Computed values

Q: What does r2SCAN give for Ag₂MgSSe₃Si (space group No. 7)?
A: The theoretical density is 4.59 g cm⁻³, the energy relative to competing phases is 24 meV atom⁻¹ and the crystal binding energy relative to isolated atoms is 3.50 eV per atom.

Q: What does r2SCAN give for PbMn7O12 (space group Im-3)?
A: The theoretical density is 6.38 g cm⁻³, the energy relative to competing phases is 11 meV atom⁻¹, the crystal binding energy relative to isolated atoms is 4.96 eV per atom and the DOS(E_F) is 0.13 per eV per atom.

Task: estimate the r²SCAN+rVV10 result for K2NaSb (space group Cmcm).
Answer: theoretical density 2.40 g cm⁻³, energy relative to competing phases 60 meV atom⁻¹ and crystal binding energy relative to isolated atoms 1.96 eV per atom

Q: What does r2SCAN give for Mn₂Ti Laves phase?
A: The theoretical density is 6.16 g cm⁻³, the energy relative to competing phases is -46 meV atom⁻¹, the crystal binding energy relative to isolated atoms is 3.85 eV per atom and the DOS(E_F) is 0.56 per eV per atom.

Q: What does r2SCAN give for BGeNaO₄ (space group No. 82)?
A: The theoretical density is 3.55 g cm⁻³, the energy relative to competing phases is 6 meV atom⁻¹ and the crystal binding energy relative to isolated atoms is 5.40 eV per atom.

Task: estimate the r²SCAN+rVV10 result for SbSe₂ (space group No. 12).
Answer: theoretical density 5.64 g cm⁻³, energy relative to competing phases -2 meV atom⁻¹ and crystal binding energy relative to isolated atoms 2.98 eV per atom

Task: estimate the PBEsol result for ScNi2Ge3 (space group I4/mmm).
Answer: theoretical density 6.89 g cm⁻³, energy relative to competing phases 23 meV atom⁻¹ and DOS(E_F) 0.52 per eV per atom

Q: What does r²SCAN+rVV10 give for RbSbTe2 (space group R-3m)?
A: The theoretical density is 5.21 g cm⁻³, the energy relative to competing phases is -4 meV atom⁻¹ and the crystal binding energy relative to isolated atoms is 2.76 eV per atom.

Task: estimate the r2SCAN result for Al₃Ga₂Ta₂Zn (space group No. 115).
Answer: theoretical density 8.65 g cm⁻³, energy relative to competing phases 19 meV atom⁻¹, crystal binding energy relative to isolated atoms 4.51 eV per atom and DOS(E_F) 0.24 per eV per atom

Task: estimate the r2SCAN result for cesium aluminate (space group No. 227).
Answer: theoretical density 4.75 g cm⁻³, energy relative to competing phases -162 meV atom⁻¹ and crystal binding energy relative to isolated atoms 5.26 eV per atom

Q: What does r²SCAN+rVV10 give for Te₃V (space group No. 63)?
A: The theoretical density is 7.14 g cm⁻³, the energy relative to competing phases is 162 meV atom⁻¹, the crystal binding energy relative to isolated atoms is 3.36 eV per atom and the DOS(E_F) is 0.38 per eV per atom.

Measurements on LiCdBO3 (P-1) find a density of 4.5 g/cm³ (α, triclinic).
Task: estimate the r2SCAN result for lithium cadmium borate (space group No. 2).
Answer: theoretical density 4.50 g cm⁻³, energy relative to competing phases -18 meV atom⁻¹ and crystal binding energy relative to isolated atoms 5.04 eV per atom

Task: estimate the r2SCAN result for mercury(II) molybdate (space group No. 15).
Answer: theoretical density 7.24 g cm⁻³, energy relative to competing phases -63 meV atom⁻¹ and crystal binding energy relative to isolated atoms 4.49 eV per atom

Q: What does r2SCAN give for Ge₃Ti₃V₂ (space group No. 193)?
A: The theoretical density is 6.35 g cm⁻³, the energy relative to competing phases is -27 meV atom⁻¹, the crystal binding energy relative to isolated atoms is 5.05 eV per atom and the DOS(E_F) is 0.43 per eV per atom.

Task: estimate the r2SCAN result for AlGa₂InO₆ (space group No. 15).
Answer: theoretical density 5.69 g cm⁻³, energy relative to competing phases 38 meV atom⁻¹ and crystal binding energy relative to isolated atoms 5.17 eV per atom

Q: What does r2SCAN give for Heusler Cu2TiIn (space group Fm-3m)?
A: The theoretical density is 8.08 g cm⁻³, the energy relative to competing phases is 3 meV atom⁻¹, the crystal binding energy relative to isolated atoms is 3.88 eV per atom and the DOS(E_F) is 0.45 per eV per atom.